First-principles data

Task: estimate the r²SCAN result for a freestanding NW (wire axis ∥ [010], D = 0.47 nm) of iridium monosilicide in No. 62 (wire stoichiometry Ir2Si2, 4 atoms in the 1D unit cell) (remark: not checked against measurements).
Answer: E − E_bulk per atom at 0 K 1.712 eV per atom and excess energy normalized by the nominal surface area at 0 K 2.28 J/m2